First-principles data

Formula	System	Functional	Remark	Result
2×1-reconstructed Ge(100) with both atoms of each dimer terminated by one H apiece	reaction Si2H6 → SiH3* + SiH3*, 1.28 nm² supercell	HSE06-D3(BJ)//r2SCAN+rVV10	r2SCAN+rVV10 missed its lab check on barriers; a lower path may exist	energy barrier with respect to the adsorbed state 2.56 eV; transition-state energy referenced to the reactants at infinite separation 2.00 eV
amorphous SiO2 with 4.1 OH per nm²	SiH2I2 adsorbed on a full inhibitor layer of (dimethylamino)trimethylsilane (bound by SiMe3(NMe2) + H* → SiC3H9* + C2H7N; 2.8 per nm²), less one molecule per cell,, 1.45 nm² cell	transition-state theory on ωB97M-V//r2SCAN+rVV10	not checked against measurements; one patch of a glass that a learned potential made; the slab has a lower form; with estimated vibrations	log10 of the rate coefficient for molecular desorption in s⁻¹ at 250 °C 12.5
pristine W(110)	reaction [C6H5N]H* + SiH3(NiPr2) → [C6H5N]SiH3* + HNiPr2 (SiH3(NiPr2) = (diisopropylamino)silane) at a full inhibitor layer of aniline (bound by aniline → C6H6N* + ½ H2; 2.7 per nm²), supercell area 1.48 nm², p_gas = 10 Pa	transition-state theory on optB88-vdW//r2SCAN+rVV10	not checked against measurements; an unconfirmed saddle; other bonds change too; the true top may be higher; with estimated vibrations	log10 of the site-normalized net reaction rate in s⁻¹ at 150 °C, with competing channels neglected 4.2; log10 of the site-normalized net reaction rate in s⁻¹ at 250 °C, with competing channels neglected 4.3; log10 of the site-normalized net reaction rate in s⁻¹ at 350 °C, with competing channels neglected 4.2
hydroxylated monoclinic HfO2(-111), with 2.3 terminal OH and 2.3 bridging OH per nm²	reaction O-H* + Ru(EtCp)2 → O-Ru(EtCp)* + EtCpH (Ru(EtCp)2 = bis(ethylcyclopentadienyl)ruthenium) at a full inhibitor layer of aniline (bound by aniline + OH* → C6H6N* + H2O; 4.6 per nm²), less one molecule per cell,, 1.31 nm² cell, gas at 10 Pa	transition-state theory on optB88-vdW//r2SCAN+rVV10	not checked against measurements; from a constrained structure, not a true saddle; with estimated vibrations	Arrhenius activation energy of the reaction from the adsorbed state at 250 °C 6.31 eV; log10 k_fwd (k_fwd in s⁻¹, adsorbed reactant) at 250 °C -47.7; log10 of the reactive uptake coefficient at 250 °C -57.1
pristine TiN(100)	reaction Ru(EtCp)2 → C14H17Ru* + H* (by C-H scission, on the surface's metal atoms; Ru(EtCp)2 = bis(ethylcyclopentadienyl)ruthenium) at a full inhibitor layer of diethyl disulfide (bound by Et2S2 → 2 C2H5S*; 2.8 per nm²), less one molecule per cell,, supercell area 1.78 nm², p_gas = 10 Pa	transition-state theory on optB88-vdW//r2SCAN+rVV10	not checked against measurements; assumes that the H is carried off; other bonds change too; with estimated vibrations	log10 of the site-normalized net reaction rate in s⁻¹ at 150 °C, with competing channels neglected -13.4; log10 of the site-normalized net reaction rate in s⁻¹ at 250 °C, with competing channels neglected -11.0; log10 of the site-normalized net reaction rate in s⁻¹ at 350 °C, with competing channels neglected -9.4
pristine Ru(0001)	reaction [C4H9Si]H* + Ru(EtCp)2 → [C4H9Si]Ru(EtCp)* + EtCpH (Ru(EtCp)2 = bis(ethylcyclopentadienyl)ruthenium) at a full inhibitor layer of butylsilane (bound by SiH3(nBu) → SiC4H10* + H2; 6.3 per nm²), less one molecule per cell,, supercell area 1.57 nm², p_gas = 10 Pa	transition-state theory on optB88-vdW//r2SCAN+rVV10	not checked against measurements; from a constrained structure, not a true saddle; the reference layer relaxed to a lower form; with estimated vibrations	log10 k_fwd (k_fwd in s⁻¹, adsorbed reactant) at 250 °C -70.2
hydroxylated wurtzite ZnO(0001), with 5.6 bridging OH per nm²	reaction [C6H6N]* + Hf(NMe2)4 → NMe2* + [C6H6N]Hf(NMe2)3 (Hf(NMe2)4 = tetrakis(dimethylamido)hafnium) at a full inhibitor layer of aniline (bound by aniline + OH* → C6H6N* + H2O; 4.9 per nm²), less one molecule per cell,, 1.44 nm² cell, gas at 10 Pa	transition-state theory on HSE06-D3(BJ)//r2SCAN+rVV10	not checked against measurements; a surface atom is drawn up, over an unknown barrier; in the adsorbed product the ligand only bridges to the surface; other bonds change too; the polar slab has an unscreened field; with estimated vibrations	kB T² d ln k_des/dT for the gaseous product at 250 °C 1.69 eV; log10 of the rate coefficient for desorption of the gaseous product in s⁻¹ at 250 °C 7.0
amorphous Al2O3 with 7.2 OH per nm²	reaction O-H* + InCp → O-In* + CpH (InCp = (cyclopentadienyl)indium) at a full inhibitor layer of (dimethylamino)trimethylsilane (bound by SiMe3(NMe2) + H* → SiC3H9* + C2H7N; 2.7 per nm²), less one molecule per cell,, 1.11 nm² cell, gas at 10 Pa	transition-state theory on rev-vdW-DF2//r2SCAN+rVV10	not checked against measurements; one patch of a glass that a learned potential made; the slab has a lower form; with estimated vibrations	Arrhenius activation energy of the reaction from the adsorbed state at 250 °C 0.62 eV; log10 k_fwd (k_fwd in s⁻¹, adsorbed reactant) at 250 °C 6.4; log10 of the rate constant of the reverse reaction in s⁻¹ at 250 °C 3.2; kB T² d ln k_des/dT for the gaseous product at 250 °C 0.42 eV; log10 of the rate coefficient for desorption of the gaseous product in s⁻¹ at 250 °C 12.3; log10 of the reactive uptake coefficient at 250 °C -3.4
amorphous MoO3 with 4.1 OH per nm² (a model of molybdenum's native oxide)	reaction C4H9S* + H2 → BuSH + H* at a full inhibitor layer of butanethiol (bound by BuSH + OH* → C4H9S* + H2O; 4.1 per nm²), 1.46 nm² cell	rev-vdW-DF2//r2SCAN+rVV10	r2SCAN+rVV10 missed its lab check on layers' densities and losses; one patch of a glass that a learned potential made	reaction energy from the separated reactants to the adsorbed products 1.14 eV; E(separated products) − E(separated reactants) 1.31 eV; desorption energy of the gaseous by-product 0.18 eV
2×1-reconstructed Si(100) with both atoms of each dimer terminated by one Cl apiece	tetrakis(ethylmethylamido)hafnium adsorbed, 1.18 nm² supercell	transition-state theory on HSE06-D3(BJ)//r2SCAN+rVV10	not checked against measurements; an electron probably moves on adsorption; crowded by its periodic images	molecular desorption activation energy from the local Arrhenius slope at 250 °C 0.70 eV; log10 of the rate coefficient for molecular desorption in s⁻¹ at 150 °C 10.9; log10 of the rate coefficient for molecular desorption in s⁻¹ at 250 °C 12.5
pristine Cu(111)	bis(ethylbenzene)molybdenum adsorbed, 1.48 nm² supercell	transition-state theory on r2SCAN+rVV10	a structure isn't fully relaxed; crowded by its periodic images; the adsorbed molecule is an ion	molecular desorption activation energy from the local Arrhenius slope at 250 °C 1.53 eV; log10 of the prefactor of molecular desorption in s⁻¹ at 250 °C 17.6; log10 of the rate coefficient for molecular desorption in s⁻¹ at 150 °C -0.6; log10 of the rate coefficient for molecular desorption in s⁻¹ at 250 °C 2.9; log10 of the rate coefficient for molecular desorption in s⁻¹ at 350 °C 5.2; log10 of the rate coefficient for molecular desorption in s⁻¹ at 450 °C 6.9
disordered RuO2 layer on Ru(0001), with 3.8 OH per nm² (a model of ruthenium's native oxide)	reaction Ru(chd)(CO)3 → C9H7O3Ru* + H* (by C-H scission; Ru(chd)(CO)3 = tricarbonyl(1,3-cyclohexadiene)ruthenium), 1.57 nm² supercell	rev-vdW-DF2//r2SCAN+rVV10	r2SCAN+rVV10 missed its lab check on barriers; its electronic state is in doubt; one patch of a glass that a learned potential made	transition-state energy referenced to the reactants at infinite separation 0.27 eV
Si0.5Ge0.5(100)-(2×1), with one H on each dimer atom	reaction MoF6 → MoF5* + F* (opening one of the surface's Si-Ge bonds), 1.22 nm² cell	optB88-vdW//r2SCAN+rVV10	not checked against measurements; one random arrangement of the alloy	reaction energy from the separated reactants to the adsorbed products -0.65 eV
bare β-Mo2N(001)	reaction MoO2Cl2 → MoO2Cl* + Cl*, 1.44 nm² cell	optB88-vdW//r2SCAN+rVV10	r2SCAN+rVV10 missed its lab check on barriers; its electronic state is in doubt; r2SCAN+rVV10's magnetism here may be an artefact; the slab has a lower form	energy barrier with respect to the adsorbed state 0.37 eV; transition-state energy referenced to the reactants at infinite separation -4.78 eV
pristine Mo(110)	reaction Si(OH)(OtBu)3 → Si(OH)(OtBu)2* + OtBu* (Si(OH)(OtBu)3 = tris(tert-butoxy)(hydroxy)silane) at a full inhibitor layer of butanethiol (bound by BuSH → C4H9S* + ½ H2; 5.9 per nm²), less one molecule per cell,, supercell area 1.54 nm², p_gas = 10 Pa	transition-state theory on rev-vdW-DF2//r2SCAN+rVV10	not checked against measurements; a structure isn't fully relaxed; a surface atom is drawn up, over an unknown barrier; from a constrained structure, not a true saddle; the inhibitors move aside, over an unknown barrier; with estimated vibrations	log10 k_fwd (k_fwd in s⁻¹, adsorbed reactant) at 250 °C -70.2
amorphous TiO2 with 4.1 OH per nm², carrying the product of O-H* + MoOCl4 → O-MoOCl3* + HCl	reaction MoOCl3* + H2 → MoHOCl2* + HCl, supercell area 1.46 nm², p_gas = 10 Pa	transition-state theory on ωB97M-V//r2SCAN+rVV10	not checked against measurements; one patch of a glass that a learned potential made; with estimated vibrations	kB T² d ln k_des/dT for the gaseous product at 250 °C 0.29 eV; log10 of the rate coefficient for desorption of the gaseous product in s⁻¹ at 250 °C 11.3
H-terminated 4H-SiC(0001) (one H per surface Si atom)	reaction Mo(PhEt)2 → Mo(PhEt)* + PhEt (Mo(PhEt)2 = bis(ethylbenzene)molybdenum), supercell area 0.98 nm², p_gas = 10 Pa	transition-state theory on r2SCAN+rVV10	this method missed its lab check on sticking probabilities; a lower path may exist; a structure isn't fully relaxed; crowded by its periodic images; on the hexagonally stacked one of this polytype's two terraces	log10 of the site-normalized net reaction rate in s⁻¹ at 150 °C, with competing channels neglected -18.9; log10 of the site-normalized net reaction rate in s⁻¹ at 250 °C, with competing channels neglected -15.4; log10 of the site-normalized net reaction rate in s⁻¹ at 350 °C, with competing channels neglected -13.1; log10 of the site-normalized net reaction rate in s⁻¹ at 450 °C, with competing channels neglected -11.3
OH-terminated a-WO3 (4.1 OH/nm²) as a model for tungsten native oxide	reaction O-H* + HfCl4 → O-HfCl3* + HCl at a full inhibitor layer of trimethoxy(propyl)silane (bound by Si(nPr)(OMe)3 + H* → SiC5H13O2* + CH4O; 2.0 per nm²), 1.46 nm² supercell	HSE06-D3(BJ)//r2SCAN+rVV10	not checked against measurements; a higher saddle may lie on the way; an unconfirmed saddle; one patch of a glass that a learned potential made	transition-state energy referenced to the reactants at infinite separation 0.19 eV; energy barrier with respect to the adsorbed state 1.17 eV; ΔETS = ETS(with inhibitor) − ETS(without inhibitor), best site on each surface 1.05 eV
amorphous Si3N4 with 4.3 NH2 and 4.3 NH per nm², carrying the product of N-H* + Ru(acac)2(CO)2 → N-Ru(acac)(CO)2* + Hacac	reaction Ru(acac)(CO)2* + H2 → RuH(CO)2* + Hacac, 2.33 nm² supercell	ωB97M-V//r2SCAN+rVV10	not checked against measurements; its edge-sharing tetrahedra may be unusually reactive; one patch of a glass that a learned potential made; the precursor's own reaction is doubtful; the slab has a lower form	energy barrier with respect to the adsorbed state 1.26 eV; transition-state energy referenced to the reactants at infinite separation 0.64 eV; reaction energy from the separated reactants to the adsorbed products -0.14 eV; E(separated products) − E(separated reactants) 0.23 eV; desorption energy of the gaseous by-product 0.37 eV
clean Mo(110) versus clean amorphous HfO2	initial uptake of Mo(CO)6 with no inhibitor, gas-phase precursor at a pressure of 10 Pa	transition-state theory on rev-vdW-DF2//r2SCAN+rVV10 (no better than guessing on published processes)	this method missed its lab check on sticking probabilities; first steps on ideal surfaces, not a film's selectivity; one patch of a glass that a learned potential made; the limits are for a further step that takes 1 s or no time; this approach missed its lab check on selectivity; uptake on Mo(110) may be too high	lower bound on log10[r(Mo(110))/r(bare HfO2)] at 150 °C 1.4; lower bound on log10[r(Mo(110))/r(bare HfO2)] at 250 °C 2.1; lower bound on log10[r(Mo(110))/r(bare HfO2)] at 350 °C 2.6; upper limit of log10 of the uptake rate on Mo(110) over that on bare HfO2 at 150 °C 7.1; upper limit of log10 of the uptake rate on Mo(110) over that on bare HfO2 at 250 °C 6.7; upper limit of log10 of the uptake rate on Mo(110) over that on bare HfO2 at 350 °C 6.4
pristine TiC(100)	reaction MoOCl4 → MoOCl3* + Cl*, 1.21 nm² supercell	rev-vdW-DF2//r2SCAN+rVV10	r2SCAN+rVV10 missed its lab check on barriers	energy barrier with respect to the adsorbed state 0.61 eV; transition-state energy referenced to the reactants at infinite separation -2.91 eV
AlN(0001), with NH2 on three in four of the top Al atoms and NH3 on the rest, carrying the product of Mo(PhEt)2 → Mo(PhEt)* + PhEt	reaction Mo(PhEt)* + H2 → MoH(PhEt·H)*, 1.00 nm² cell	rev-vdW-DF2//r2SCAN+rVV10	not checked against measurements; a higher saddle may lie on the way; a lower path may exist; its electronic state is in doubt; the polar slab has an unscreened field; the precursor's own reaction is doubtful; the reference surface relaxed to a lower form	transition-state energy referenced to the reactants at infinite separation 0.71 eV
wurtzite CoO(0001) with 5.7 bridging OH per nm² (a model of cobalt's native oxide)	reaction C3H9OSi* + H2 → C3H10OSi + H* at a full inhibitor layer of (dimethylamino)trimethylsilane (bound by SiMe3(NMe2) + H* → SiC3H9* + C2H7N; 2.8 per nm²), 1.40 nm² cell	rev-vdW-DF2//r2SCAN+rVV10	r2SCAN+rVV10 missed its lab check on layers' densities and losses; this method nearly closes the oxide's gap	transition-state energy referenced to the reactants at infinite separation 0.55 eV; largest step barrier relative to a minimum on the path 0.36 eV; reaction energy from the separated reactants to the adsorbed products 0.40 eV; E(separated products) − E(separated reactants) 1.26 eV; desorption energy of the gaseous by-product 0.86 eV
pristine Pt(111)	reaction MoO2Cl2 → MoO2Cl* + Cl* at a full inhibitor layer of acetic acid (bound by AcOH → C2H3O2* + ½ H2; 7.2 per nm²), less one molecule per cell,, supercell area 1.67 nm², p_gas = 10 Pa	transition-state theory on optB88-vdW//r2SCAN+rVV10	not checked against measurements; an inhibitor lifts off the surface, over an unknown barrier; from a constrained structure, not a true saddle; includes a rearrangement of the surface; the inhibitors move aside, over an unknown barrier; the product can fall back, so it assumes a further step that takes 1 s; the top may be a constrained point on the way into the layer; with estimated vibrations	log10 of the site-normalized net reaction rate in s⁻¹ at 250 °C, with competing channels neglected -6.6; log10 of the site-normalized net reaction rate in s⁻¹ at 400 °C, with competing channels neglected -8.0; log10 of the site-normalized net reaction rate in s⁻¹ at 550 °C, with competing channels neglected -8.9
bare C54-TiSi2(001) slab	HfCl4 adsorbed on a full inhibitor layer of pyridine (bound by pyridine → C5H4N* + H*; 3.8 per nm²), less one molecule per cell,, 1.57 nm² supercell	r2SCAN+rVV10	the slab has a lower form	smallest separation between an Hf atom of the molecule and an H atom of an inhibitor 1.96 angstrom; height of the precursor's Hf relative to the undisturbed layer's topmost non-H atom -2.2 angstrom; net QTAIM (Bader) charge of the adsorbed species -0.68 e
pristine Ir(111)	full inhibitor layer of butanethiol (bound by BuSH → C4H9S* + ½ H2), supercell area 1.59 nm², surface density 5.7 molecules per nm²	optB88-vdW//r2SCAN+rVV10	r2SCAN+rVV10 missed its lab check on layers' densities and losses	reaction energy per molecule, averaged over the layer -1.68 eV
pristine Co(0001)	reaction CoCp(CO)2 → Co(C5H5)(CO)* + CO* (CoCp(CO)2 = dicarbonyl(cyclopentadienyl)cobalt) at a full inhibitor layer of acetylacetone (enol) (bound by Hacac → C5H7O2* + ½ H2; 2.7 per nm²), supercell area 1.47 nm², p_gas = 10 Pa	transition-state theory on r2SCAN+rVV10	not checked against measurements; from a constrained structure, not a true saddle; the inhibitors move aside, over an unknown barrier; the top may be a constrained point on the way into the layer; with estimated vibrations	Arrhenius activation energy of the reaction from the adsorbed state at 250 °C 1.43 eV; log10 A (s⁻¹), reaction from the adsorbed state, 250 °C 11.6; log10 k_fwd (k_fwd in s⁻¹, adsorbed reactant) at 250 °C -2.2; log10 of the rate constant of the reverse reaction in s⁻¹ at 250 °C -5.4; log10 of the reactive uptake coefficient at 250 °C -15.0